We ran rev-vdW-DF2 on the reaction MoH2(Cp)* → MoH2* + (Cp)* on Mo/N-terminated β-Mo2N(001) (remark: this method missed its lab check; no saddle, and the path may rise further) and found that its forward barrier on the proposed reaction coordinate, measured from the adsorbed reactant is 1.37 eV. We ran rev-vdW-DF2 on the decomposition of chemisorbed or physisorbed SiHF$_2$ to surface-bound SiF$_2$ and H on Co/Si-terminated CoSi(100) (remark: this method missed its lab check; a stray imaginary mode, so a lower structure may lie near; no saddle was found on the path; the top lies below the separated reactants or products) and found that its forward barrier on the proposed reaction coordinate, measured from the adsorbed reactant is 0.18 eV. We ran optB88-vdW//rev-vdW-DF2 on the reaction CNCO* → CN* + CO* on Ru(10-15) (remark: the same calculation in rev-vdW-DF2 missed its lab check; no saddle was found on the path) and found that its forward barrier on the proposed reaction coordinate, measured from the adsorbed reactant is 0.00 eV. We ran RPBE//rev-vdW-DF2 on the reaction Ti(N(CH3)2)(Cp)* → Ti(Cp)* + N(CH3)2* on Si-terminated C49-TiSi2(021) (axes a < c < b) (remark: no saddle was found on the path; the top lies below the separated reactants or products) and found that its forward barrier on the proposed reaction coordinate, measured from the adsorbed reactant is -0.11 eV.